Simulation summary

formula; space group; case; method; remark; result
gas-phase reaction [CdBr2]2 → 2 CdBr2; -; -; PBE0-D3(BJ); not checked against measurements; "dissociation enthalpy at 298 K 87.0 kJ/mol; reaction entropy at 298 K and 1 bar 131 J/(mol K)"
hexagonal ZrP; -; -; optB88-vdW//rev-vdW-DF2; not checked against measurements; "harmonic free energy of formation at 200 °C (from solid Zr and black phosphorus) -1.424 eV/atom; harmonic free energy of formation at 300 °C (from solid Zr and black phosphorus) -1.417 eV/atom; harmonic free energy of formation at 400 °C (from solid Zr and black phosphorus) -1.410 eV/atom"
a shorted capacitor of polar (Pca21) Hf0.5Zr0.5O2 (001) between Nb(110) electrodes; -; 8 cation planes thick, ordered alloy, bcc Nb strained to fit the film, abrupt single-domain model, polarization counted from cubic fluorite; RPBE on r²SCAN+rVV10 geometries; the same calculation in HSE06 missed its lab check; "electron barrier (interface that the polarization points away from) 0.98 eV; electron barrier (interface that the polarization points toward) 0.78 eV; hole barrier (interface that the polarization points away from) 3.20 eV; hole barrier (interface that the polarization points toward) 3.39 eV"
electron-induced heterolytic cleavage SnFBr3 → SnFBr2⁺ + Br⁻ in the gas phase; -; -; B2GP-PLYP-D3(BJ)//ωB97X-D3(BJ); not checked against measurements; thermochemical threshold energy at 0 K 8.41 eV
InI3 adsorbed on the clean Cu(111) surface; -; non-dissociative adsorption, θ = 1.14 nm⁻²; r²SCAN+rVV10; "partly dissociated, with a bond stretched by over 18%; at best metastable, as a reacted form is lower in r2SCAN+rVV10"; "shortest bond from adsorbate I to surface Cu 2.73 Å; largest change in I-In bond length on adsorption 0.512 Å"
Sc-doped tetragonal (P42/nmc) ZrO2 with Sc on 6.25% of cation sites and compensating vacancies on 1.56% of O sites; -; Zr30Sc2O63 SQS supercell, one configuration, matched to the polar phase's (111) plane at 0% biaxial strain, own lowest-energy orientation; r²SCAN+rVV10; -; "volume per cation site 33.51 Å³; mean in-plane stress (positive if tensile) 0.8 GPa"
Nb2N; P-31m; migration of the niobium vacancy, diffusion of the material's own atoms; RPBE on r²SCAN geometries; "not checked against measurements; activation energies built on it missed their lab check"; "migration barrier (within the (001) plane) 3.00 eV; upper bound on the migration barrier (in all three dimensions) 3.61 eV"
amorphous In-Ga-Zn-O (In:Ga:Zn = 3:1:2); -; "O atom (bonded to 1 In and 2 Ga; to 1 In and 3 Ga without the defect; 2.21 Å from the defect) at an O vacancy holding one H (charge +1; as H on metal; the missing O was bonded to 2 In and 1 Ga; nearest metals In at 2.0 Å, In at 2.4 Å, Ga at 2.4 Å, Ga at 3.2 Å and Zn at 3.5 Å)"; DFT-r2SCAN; "not checked against measurements; a learned potential made the glass; without the cell's charged background, about 0.2 eV higher per unit of positive charge; with the core hole its sign may differ"; "initial-state O 1s binding-energy shift (relative to its element's mean in the defect-free film) -0.06 eV; initial-state O 1s binding-energy shift (relative to the same atom without the defect) 0.27 eV"
Ta-for-Mo substitution in a freestanding 2H-phase MoS2 monolayer; -; -; DFT-HSE06; not checked against measurements; formation energy when neutral (from bcc Ta and bcc Mo) -0.32 eV
gaseous RuO2Cl2; -; name: dichlorodioxoruthenium; r²SCAN-D4//ωB97X-D3(BJ); "not checked against measurements; the double hybrid and the other functionals disagree"; vertical ionization energy 9.89 eV
zinc-blende SiGe; F-43m; zinc interstitial, ordered-alloy cell, N↑ − N↓ equivalent to 0 μB with defect charge +2 and 1 μB with defect charge +1; HISS; such barriers missed their lab check, and real ones can be far lower; "classical capture barrier from the configuration-coordinate curves (hole capture at charge +1) 1.47 eV; Marcus capture barrier (hole capture at charge +1) 1.83 eV"
2H-MoSe2; -; oxygen substituting for selenium, using elemental reference phases for the atomic chemical potentials; DFT-HSE06; not checked against measurements; "formation energy with Fermi level in mid gap -1.02 eV; most stable charge with Fermi level in mid gap 0.00 e; formation energy with Fermi level at valence band top (charge 0) -1.02 eV"
α-cristobalite SiO2(101) surface with 4.9 single silanol groups per nm²; -; "band of the antisymmetric C-H stretch of CH3 bonded to N (the highest in wavenumber of 3 such; one mode per cell) at the reacting site after the step O-H* + Hf(NEtMe)4 → O-Hf(NEtMe)3* + HNEtMe, simulation cell of 1.6 nm²"; r²SCAN+rVV10; the product may have lower forms; "mean length of the stretching bonds 1.090 Å; Cartesian force constant between the bond's two atoms (along the bond) 30.4 eV/Å²"
hexagonal MoTe2; -; silicon substituting for molybdenum; DFT-HSE06; -; "distance from the Si atom to its nearest neighbour, Te (charge +1) 2.59 Å; displacement of the Si atom from the lattice site (charge +1) 1.17 Å; distance from the Si atom to its nearest neighbour, Te (charge 0) 2.60 Å; displacement of the Si atom from the lattice site (charge 0) 1.00 Å; distance from the Si atom to its nearest neighbour, Te (charge -1) 2.59 Å; displacement of the Si atom from the lattice site (charge -1) 0.93 Å"
GeSi3; P-4m2; silver substituting for germanium, ordered phase of the alloy; r²SCAN with HSE06 band edges; "a further charge may be stable; this method missed its lab check"; "highest stable charge 0.00 e; lowest stable charge -1 e"
alpha-Al2O3; R-3c; Li on Al's site, charge -2; DFT-r2SCAN; -; "Bader charge of O (mean over 3 atoms 1.9 Å from the defect's centre) -1.65 e; Bader charge of O (mean over 3 atoms 2.2 Å from the defect's centre) -1.65 e; Bader charge of Al (mean over 4 atoms 2.7 Å from the defect's centre) 2.51 e; Bader charge of Al (mean over 3 atoms 3.1 Å from the defect's centre) 2.51 e; Bader charge of O (mean over 2 atoms 3.2 Å from the defect's centre) -1.68 e"